First-principles data

Q: What does DFT-r2SCAN give for tetragonal LiBi (No. 123)?
A: The volume is 23.9 A^3/atom.

Q: What does a calculation of effective masses (r2SCAN on HSE06's structure, without spin-orbit coupling) give for Ba2LuNbO6 (Fm-3m)?
A: The hole effective mass in the lightest direction is 1.91 m0, the hole effective mass in the heaviest direction is 1.91 m0, the energy separation to the next band at the valence band maximum is 0.03 eV, the minimum CB to CB+1 separation ΔE_min around the CBM is 0.00 eV and the smallest energy separation to the next band among states near the valence band maximum is 0.00 eV.

Q: What does DFT-r2SCAN give for Hg2CdCl4 (C2/m)?
A: The optical dielectric constant calculated with r2SCAN is 4.23.

Q: What does a learned potential, Reuss's bound at 300 K, on a structure that the potential relaxed and DFT didn't give for hexagonal CaAgSb (No. 186)?
A: The Reuss bulk modulus at room temperature from a machine-learning interatomic potential is 51.6 GPa.

Q: What does r2SCAN+rVV10 give for monoclinic CaY2Te2Br4 (No. 12)?
A: The volume is 34.3 A^3/atom.

Task: estimate the r2SCAN+rVV10 result for NaAlSe2 (Fdd2).
Answer: ε(0) 8.5

Task: estimate the DFT-r2SCAN result for cubic NiP2 (Pa-3).
Answer: spectral bandwidth of optical hyperbolicity 0.00 eV, chroma 2, perceptual lightness L* 80, a* -1, colour coordinate b* -1 and solar absorptance of a flat surface 45 %

Task: estimate the DFT-r2SCAN result for monoclinic RuAsTe (No. 14).
Answer: formation enthalpy -0.47 eV atom⁻¹